| Formula | System | Method | Remark | Total IAO charge on the outer water molecules [e] |
|---|---|---|---|---|
| uncharged aqueous species [Hf(C₃H₆NO₂)(OH)₃(H₂O)] | octahedral, singlet, ligand bound by 1 amine N and 1 carboxyl O; ligand, in any protonation state: L-alaninate | ωB97M-V/SMD//B3LYP-D4 with 12 explicit outer waters | - | -0.02 |
| [SnF₃(OH)₂(H₂O)]⁻ dissolved in water | singlet with an octahedral ligand arrangement | ωB97M-V/SMD//B3LYP-D4 with 12 explicit outer waters | - | -0.19 |
| monocation [Fe(C₂H₃O₂)₂(H₂O)₄]⁺ in water solution | octahedral, sextet, ligand bound by 2 carboxyl O; ligand, in any protonation state: acetate | ωB97M-V/SMD//B3LYP-D4 with 12 explicit outer waters | - | 0.34 |
| aqueous [Ti(C2H4NO2)(OH)3(H2O)] | octahedral, singlet, ligand bound by 1 O on N and 1 carbonyl O, protonated at amide N; ligand, in any protonation state: acetohydroxamate | ωB97M-V/SMD//B3LYP-D4 with 12 explicit outer waters | - | 0.07 |
| Hf(C₂O₄)(OH)₄²⁻ ion in water solution | octahedral, singlet, ligand bound by 2 carboxyl O; ligand, in any protonation state: oxalate | ωB97M-V/SMD//B3LYP-D4 with 12 explicit outer waters | - | -0.56 |
| Sr(C₂H₄O₇P₂)(H₂O)₅²⁻ ion in water solution | square antiprismatic, singlet, ligand bound by 1 alcohol OH and 2 phosphoryl O, protonated at coordinated alcohol O; ligand, in any protonation state: 1-hydroxyethane-1,1-diphosphonate | ωB97M-V/SMD//B3LYP-D4 with 12 explicit outer waters | - | -0.65 |
| monocation [Pt(C₂H₃N₃)(OH)(H₂O)₂]⁺ in water solution | square planar, singlet, ligand bound by 1 ring N, protonated at ring N; ligand, in any protonation state: 1,2,4-triazole | ωB97M-V/SMD//B3LYP-D4 with 12 explicit outer waters | - | 0.23 |
| [VF₆]⁻ dissolved in water | singlet with an octahedral ligand arrangement | ωB97M-V/SMD//B3LYP-D4 with 12 explicit outer waters | - | -0.10 |
| [Ru(C₂O₄)₂(H₂O)₂]⁻ dissolved in water | octahedral, doublet, ligand bound by 4 carboxyl O; ligand, in any protonation state: oxalate | ωB97M-V/SMD//B3LYP-D4 with 12 explicit outer waters | - | 0.00 |
| [Sn(C₂H₃N₃)(H₂O)₃]2+ cation in aqueous media | seesaw, singlet, ligand bound by 1 ring N, protonated at ring N; ligand, in any protonation state: 1,2,4-triazole | ωB97M-V/SMD//B3LYP-D4 with 12 explicit outer waters | - | 0.50 |
| [Ni(SO₄)(OH)(H₂O)₄]⁻ dissolved in water | octahedral, triplet, ligand bound by 1 sulfuryl O; ligand, in any protonation state: sulfate | ωB97M-V/SMD//B3LYP-D4 with 12 explicit outer waters | - | -0.30 |
| [MnF₄(H₂O)₂]⁻ dissolved in water | high-spin octahedral, S = 2 | ωB97M-V/SMD//B3LYP-D4 with 12 explicit outer waters | - | -0.11 |
| [Fe(C₂H₃O₂)(H₂O)₅]2+ cation in aqueous media | octahedral, sextet, ligand bound by 1 carboxyl O; ligand, in any protonation state: acetate | ωB97M-V/SMD//B3LYP-D4 with 12 explicit outer waters | - | 0.71 |
| monocation [In(C₇H₃NO₄)(H₂O)₄]⁺ in water solution | pentagonal bipyramidal, singlet, ligand bound by 2 carboxyl O and 1 ring N; ligand, in any protonation state: dipicolinate | ωB97M-V/SMD//B3LYP-D4 with 12 explicit outer waters | - | 0.33 |
| aqueous [Zn(NH2OH)2(H2O)4]²⁺ | octahedral, singlet, ligand bound by 1 O on N and 1 amine N, protonated at O on N and amine N; ligand, in any protonation state: hydroxylamine | ωB97M-V/SMD//B3LYP-D4 with 12 explicit outer waters | - | 0.38 |
| CrF₂(OH)₃(H₂O)²⁻ ion in water solution | octahedral, S = 3/2 | ωB97M-V/SMD//B3LYP-D4 with 12 explicit outer waters | - | -0.72 |
| [LaF₃(OH)(H₂O)₃]⁻ dissolved in water | capped trigonal prismatic, singlet | ωB97M-V/SMD//B3LYP-D4 with 12 explicit outer waters | - | -0.42 |
| [NbOF₂(OH)₂(H₂O)]⁻ dissolved in water | singlet with an octahedral ligand arrangement | ωB97M-V/SMD//B3LYP-D4 with 12 explicit outer waters | - | -0.12 |
| [Ga(C₅H₅N)(H₂O)₅]3+ cation in aqueous media | octahedral, singlet, ligand bound by 1 ring N; ligand, in any protonation state: pyridine | ωB97M-V/SMD//B3LYP-D4 with 12 explicit outer waters | - | 0.89 |
| aqueous [Ta(C2O4)(OH)4]⁻ | octahedral, singlet, ligand bound by 2 carboxyl O; ligand, in any protonation state: oxalate | ωB97M-V/SMD//B3LYP-D4 with 12 explicit outer waters | - | -0.11 |
| monocation [SnF₃(H₂O)₃]⁺ in water solution | singlet with an octahedral ligand arrangement | ωB97M-V/SMD//B3LYP-D4 with 12 explicit outer waters | - | 0.61 |
| [Mn(NH₃)(H₂O)₅]3+ cation in aqueous media | high-spin octahedral, S = 2 | ωB97M-V/SMD//B3LYP-D4 with 12 explicit outer waters | - | 0.86 |
| monocation [Ga(C₄H₅NO₄)(H₂O)₃]⁺ in water solution | octahedral, singlet, ligand bound by 1 amine N and 2 carboxyl O; ligand, in any protonation state: iminodiacetate | ωB97M-V/SMD//B3LYP-D4 with 12 explicit outer waters | - | 0.46 |
| aqueous [Hg(NH2OH)(H2O)5]²⁺ | octahedral, singlet, ligand bound by 1 amine N, protonated at O on N; ligand, in any protonation state: hydroxylamine | ωB97M-V/SMD//B3LYP-D4 with 12 explicit outer waters | - | 0.53 |
| [Cr(NH₃)₂(OH)(H₂O)₃]2+ cation in aqueous media | octahedral, S = 3/2 | ωB97M-V/SMD//B3LYP-D4 with 12 explicit outer waters | - | 0.39 |
| [Fe(CN)₅(H₂O)]³⁻ dissolved in water | octahedral, singlet, ligand bound by 5 C; ligand, in any protonation state: cyanide | ωB97M-V/SMD//B3LYP-D4 with 12 explicit outer waters | a species may have a lower form | -0.53 |
| uncharged aqueous species [GaCl₃(H₂O)] | tetrahedral coordination, spin singlet | ωB97M-V/SMD//B3LYP-D4 with 12 explicit outer waters | - | 0.21 |
| [Sb(C₃H₂O₄)(OH)₂(H₂O)]⁻ dissolved in water | seesaw, singlet, ligand bound by 1 carboxyl O; ligand, in any protonation state: malonate | ωB97M-V/SMD//B3LYP-D4 with 12 explicit outer waters | - | -0.43 |
| aqueous [Au(C3H4N2)(H2O)3]³⁺ | square planar, singlet, ligand bound by 1 ring N, protonated at ring N; ligand, in any protonation state: imidazole | ωB97M-V/SMD//B3LYP-D4 with 12 explicit outer waters | - | 0.87 |
| uncharged aqueous species [MoF₃(H₂O)₃] | octahedral, S = 3/2 | ωB97M-V/SMD//B3LYP-D4 with 12 explicit outer waters | - | 0.22 |
| monocation [Zn(C₅H₇O₂)(H₂O)₄]⁺ in water solution | octahedral, singlet, ligand bound by 2 carbonyl O; ligand, in any protonation state: acetylacetonate | ωB97M-V/SMD//B3LYP-D4 with 12 explicit outer waters | - | 0.23 |
| [In(C₁₀H₈N₂)(H₂O)₄]3+ cation in aqueous media | octahedral, singlet, ligand bound by 2 ring N; ligand, in any protonation state: 2,2′-bipyridine | ωB97M-V/SMD//B3LYP-D4 with 12 explicit outer waters | - | 0.73 |